Formula & Space group & Case & Theory & Remark & Result \\
\hline
boron-doped amorphous silica (4 B per 15 Si, Si30B8O72 supercell) & - & reaction B-O + H2 → B-H + H-O of one molecule with one B-O bond, at the activated complex for one 1.38 Å bond taken because it yields a low product, the attacked B being bonded to 3 O and the leaving O to 2 B at an angle of 130° to that bond & r2SCAN+rVV10 & the glass is a bond-switching model & Bader charge on the attacked B atom 2.36 e; net atomic charge of the leaving O from Bader analysis -1.52 e; atoms-in-molecules (AIM) net charge of the molecule's attacking hydrogen -0.52 e; q_Bader(transferred H) 0.50 e \\
GeO2 in non-crystalline form & - & one N2 molecule, at one cell's bottleneck, in a ring of 7 Ge and 7 O atoms, centred 2.38 Å from the nearest atom of the undisturbed glass, closest contact N to O 2.70 Å & r2SCAN+rVV10 & a learned potential made the glass & jump distance 5.8 angstrom; largest net host-atom displacement for the hop across the barrier 0.1 angstrom; single-hop migration barrier from the shallower site (coarser settings) 0.63 eV; barrier height of that single hop above the lower of its two minima, at coarser numerical settings 0.69 eV \\
Si-site C complexed with H in the vicinity of the interface between SiO2 and basal-plane 4H-SiC & - & 6.4 Å from the SiO2/4H-SiC(000-1) C-face interface (interface 2), on the 4H-SiC side & DFT (r2SCAN) & one site in one model; the passivant doesn't stay bonded at the defect; this method missed its lab check & bond length C-H (q = 0) 1.100 angstrom; harmonic C-H bond-stretching frequency, q = 0 2765 cm⁻¹; anharmonic ν(C-H), q = 0 2458 cm⁻¹; harmonic ν̃(C–D) for defect charge 0 2030 cm⁻¹; anharmonic C–D stretching-mode wavenumber (q = 0) 1868 cm⁻¹ \\
zero-bias junction of FE Hf0.5Zr0.5O2(001) (Pca2_1) with Ti-terminated TiN(111) on both sides & - & 8 cation planes thick, ordered alloy, rock-salt TiN strained to fit the film, abrupt single-domain model, polarization counted from cubic fluorite, with Nb in place of the metal of the electrode's first plane at its top interface, at the bottom electrode & TASK on r2SCAN+rVV10 geometries & the same calculation in r2SCAN+rVV10 missed its lab check; includes any change in the interface's bonding & Δφ_Bn on switching P from pointing toward the electrode to pointing away from it 0.76 eV \\
am-InGaZnO4 & - & O atom (neighbours Zn at 1.95 Å (which has 4 O), Ga at 1.95 Å (4 O), Zn at 1.97 Å (4 O), Ga at 2.03 Å (4 O); 2.38 Å from the defect) at an O vacancy holding one H (charge -1; as H on metal; the missing O was bonded to 2 Ga and 1 Zn; nearest metals Ga at 1.4 Å, Zn at 1.9 Å, Ga at 2.3 Å, Ga at 3.0 Å and Zn at 3.4 Å) & DFT (r2SCAN) & not checked against measurements; a learned potential made the glass; it may ionize in a larger cell; metals trap two of the electrons, and in HSE06 such forms are almost never as stable as charge +1; without the cell's charged background, about 0.2 eV higher per unit of positive charge; with the core hole its sign may differ & O 1s BE shift (initial state only) vs. mean O BE of the defect-free film 0.18 eV; initial-state oxygen 1s core-electron binding energy minus that of the same atom without the defect -0.42 eV \\
alpha-Al2O3(1-102) bearing 8.2 terminal F/nm² and 8.2 bridging F/nm² after fluorination & - & etch step *AlF + *O + HF(g) + H2O(g) → *AlF-F + *O-H + H2O(g), where F is shared with Al (HF splitting its H-F bond over AlF and O, with H2O as the proton's relay), at a site with one Al that starts bonded to O at 1.83, O at 1.85, O at 1.88, O at 1.94, O at 2.00 and F at 1.93 Å, 1.22 nm² cell & RPBE//r2SCAN+rVV10 & not checked against measurements; other bonds change too; the surface is metastable, as it has a lower form & reaction energy from separated reactants to separated products 0.80 eV; ΔE_rxn (separated reactants → separated products, best site found) -0.23 eV \\
layered hexagonal (held flat) AlN with Li on 8.33% of the cation sites and Hf on 16.7% of the cation sites & - & stress-free, one quasi-random Al36Hf8Li4N48 cell & r2SCAN+rVV10 & - & effective CN of N 4.5; mean bond length around N 1.985 angstrom \\
amorphous SiO2 layer between (001)-oriented TiN electrodes with an additional 1.7 oxygen atoms per square nanometre & - & O vacancy (1.9 Å into the amorphous SiO2 from the electrode's outer plane; nearest its centre are Si at 1.2 Å, Ti at 1.9 Å and O at 2.4 Å) in a stack & PBEsol on r2SCAN geometries & atoms' shifts narrowly missed their lab check; one small model of the interface & initial-state contribution to the defect-induced Si 2p binding-energy shift of an atom 3.7 Å from the defect's center -0.07 eV; initial-state contribution to the defect-induced Ti 2p binding-energy shift of an atom 3.8 Å from the defect's center 0.02 eV; initial-state contribution to the defect-induced Si 2p binding-energy shift of an atom 3.8 Å from the defect's center -0.15 eV \\
Sc/F co-substituted tetragonal Hf0.5Zr0.5O2 of space group P42/nmc, with Sc on 3.12% of cation sites and F on 1.56% of anion sites & - & fully relaxed, single Zr16Hf15ScO63F SQS & DFT (LDA) & not checked against measurements & tr(ε_∞)/3 5.37 \\
a-Si3N4 with 4.3 NH2/nm² and 4.3 NH/nm² & - & etch step (*N)3SiF + HF(g) + HF(g) → (*N)2SiF2 + *NH + HF(g) (HF breaking the Si-N back bond, with a second HF as the proton's relay), Si site, starting coordination 1 F (1.61 Å) + 3 N (1.74, 1.74, 1.75 Å), rupture of the 1.74 Å bond, lateral cell area 1.16 nm² & transition-state theory on r2SCAN+rVV10 & this method missed its lab check on barriers; a barrierless path may exist; a higher saddle may lie on the way; a lower path may exist; a proton is already shared or passed in the adsorbed state; its edge-sharing tetrahedra may be unusually reactive; one patch of a glass that a learned potential made; one site of one small amorphous model; the surface is metastable, as it has a lower form & base-10 logarithm of the first-order rate constant in s⁻¹ for reaction of the adsorbed reactant at 25 °C -25.1; base-10 logarithm of the first-order rate constant in s⁻¹ for reaction of the adsorbed reactant at 250 °C -8.7; base-10 logarithm of the first-order rate constant in s⁻¹ for reaction of the adsorbed reactant at 600 °C 0.1 \\
W(110) with half a monolayer of O adsorbed at three-fold hollows in a (2×1) pattern & - & N atom (in C6H18HfN3; bonded to 2 C and Hf; one of 2 alike) of the adsorbed product of the step Hf(NMe2)4 → Hf(NMe2)3* + NMe2*, θ = 0.88 nm⁻² & r2SCAN on r2SCAN+rVV10 geometries & the product may have lower forms & ground-state partial charge on N from Bader analysis -1.30 e; spread of the N 1s initial-state shifts across like atoms (highest minus lowest) 0.08 eV \\
platinum dialuminide & Fm-3m & fluorite structure, [100] tension at a constant hydrostatic pressure of 8 GPa, other stress components relaxed, stress and strain relative to the hydrostatic state & DFT (r2SCAN) & past the first instability in r2SCAN & shortest interatomic distance d(Al–Al) at the highest stress for pairs that were neighbours before straining 2.49 angstrom; largest separation of initially neighboring aluminum atoms at the highest stress reached 4.57 angstrom; shortest Pt–Al bond length at peak stress among bonds present in the unstrained crystal 2.88 angstrom; maximum Pt–Al bond length at peak stress (bonds as defined in the unstrained crystal) 2.88 angstrom \\
H_i near HfO2/Ga-terminated GaAs(001) & - & 2.5 Å into the GaAs from interface 2, the lower cation-terminated (001) face of GaAs against HfO2, bonded to 1 As at charge +1, bonded to 1 Ga at charge -1 & hybrid DFT (HSE06) & one site in one model; a metastable level; this method missed its lab check; includes rebonding & ε_vert(0→-1) − E_VBM(GaAs) 1.81 eV; structural relaxation energy after vertical charging, q = 0 to q = -1 1.56 eV; ΔQ between the relaxed geometries of charge states 0 and -1 12.5 amu^½ Å \\
amorphous indium gallium zinc oxide with an atomic ratio of In:Ga:Zn = 3:1:2 & - & O atom (bonded to 1 In, 1 Ga and 2 Zn; 3.94 Å from the defect) at interstitial H (charge -1; as H on metal; nearest metals Ga at 1.7 Å, In at 1.9 Å, In at 2.3 Å, Zn at 3.2 Å and Ga at 3.5 Å) & LAK on r2SCAN geometries & such values missed their lab check; a learned potential made the glass; usually not the lowest form at this charge & C_Q(¹⁷O) -2.32 MHz \\
rutile TiO2 & P42/mnm & Rh on Ti's site, charge +2, spin 3/2, about C2 symmetry, nucleus: Ti with 6 O at 1.80 to 2.19 Å, 3.07 Å from the atom with the most spin, mean of 2 alike & DD-PBE0 on HSE06 geometries & the ground state is unsure & spin-up minus spin-down electron count in the atom's Voronoi cell -0.004 electrons \\
diamond cubic Si & Fd-3m & Al on Si's site next to interstitial Fe, net spin 4 μB at charge +1 and 3 μB at charge 0 & hybrid DFT (HSE06) & such values missed their lab check & E(q = +1, R_eq of q = 0) − E(q = +1, R_eq of q = +1) 0.10 eV; Huang-Rhys parameter for charge state +1, from the relaxed geometry of charge state 0 5.4; effective vibrational energy ħΩ of the charge +1 state along the +1/0 configuration coordinate 19 meV; E(q = 0, R_eq of q = +1) − E(q = 0, R_eq of q = 0) 0.11 eV; Huang-Rhys parameter for charge state 0, from the relaxed geometry of charge state +1 5.7; effective vibrational energy ħΩ of the charge 0 state along the +1/0 configuration coordinate 19 meV \\
hydroxylated α-cristobalite SiO2(101) with 4.9 single silanols per nm² & - & reaction O-V(NMe2)3* → O-V(NMe2)(NMeCH2)* + HNMe2 (hydrogen transfer between ligands; following O-H* + V(NMe2)4 → O-V(NMe2)3* + HNMe2; the grafted V is bonded to one O of the surface), 1.63 nm² slab cell & HSE06-D3(BJ)//r2SCAN+rVV10 & not checked against measurements; the reference surface isn't in its lowest form & activation energy from the start of the reaction path 1.70 eV; ΔE‡_rev (adsorbed products) 1.03 eV; overall energy barrier including desorption (largest rise from any state to a later one) 1.70 eV \\
silicon carbide & F-43m & As on Si's site at the C core of the Lomer edge dislocation, Burgers vector 1/2⟨110⟩, line along ⟨110⟩, glide plane (001), core structure: 5/7 ring, one defect per 12.3 Å of line & DFT (r2SCAN) & this method missed its lab check in Si; the crystal between the cell's cores is strongly sheared & defect–dislocation interaction energy at defect charge q = +1, with attraction counted as positive 0.09 eV \\
the aqueous equilibrium [Fe(H2O)6]³⁺ + C5H10NO2S⁻ ⇌ [Fe(C5H11NO2S)(OH)(H2O)4]²⁺ + H2O & - & ligand, in any protonation state: L-methioninate & PBE0-D3(BJ)/SMD//B3LYP-D4 with no outer waters & the same calculation in ωB97M-V/SMD missed its lab check; the method's mean absolute error on like measurements is 10.0 log units & log₁₀ K_bind (25 °C) 25.1 \\
monoclinic gallium oxide & - & (Zn_Ga–F_O) defect complex, charge +1, spin 1/2, on the Ga site with 4 O at a mean 1.84 Å and the O site with 3 Ga at a mean 1.91 Å, about C1 symmetry, nucleus: Ga with 6 O at 1.92 to 2.07 Å, 2.03 Å from the atom with the most spin & r2SCAN on HSE06 geometries & the isotropic part lacks core polarization; in a test radical the isotropic part was over 25% off the all-electron value & A_iso(⁶⁹Ga) -48.0 MHz; dipolar hyperfine coupling T(⁶⁹Ga) (A∥ = A_iso + 2T) -0.32 MHz \\
amorphous indium gallium zinc oxide with an atomic ratio of In:Ga:Zn = 1:1:2 & - & O atom (bonded to 4 Zn; 3.82 Å from the defect) at an O vacancy (charge 0; the missing O was bonded to 2 Ga and 1 Zn; nearest metals Zn at 1.5 Å, Ga at 1.8 Å, Ga at 2.1 Å, Zn at 3.1 Å and Zn at 3.3 Å) & LAK on r2SCAN geometries & such values missed their lab check; a learned potential made the glass; includes a lasting rearrangement of the glass & C_Q(¹⁷O) -2.58 MHz \\
galena (PbS) & Fm-3m & Rh on Pb's site & r2SCAN+rVV10 with HSE06 band edges & a charge may not be stable; this method missed its lab check & lowest stable charge state -3 e \\
aqueous conversion of [ScF3(OH)(H2O)2]⁻ (distorted octahedral, singlet) to [ScF3(OH)(H2O)]⁻ (trigonal bipyramidal, singlet) & - & water gained or lost referenced to the liquid & ωB97M-V/SMD//B3LYP-D4 with no outer waters & not checked against measurements & ΔG° at 25 °C 7.1 kJ/mol \\
ordered GeSe0.25S0.75 & P-1 & P_Ge, ordered alloy, Wyckoff position 2i with 2 S and 1 Se neighbors at an average distance of 2.47 Å & r2SCAN+rVV10 with HSE06 band edges & this method missed its lab check on levels & E_ZPL (electron capture, initial charge 0) 0.85 eV; relaxation energy E_rel (electron capture, initial charge 0) 0.63 eV; mean phonon energy of the q → q − 1 electron-capture transition with q = 0 13 meV; lower limit on the Huang–Rhys factor for electron capture by a center of charge 0 46.5; classical activation energy for non-radiative electron capture by a centre of charge 0 0.02 eV \\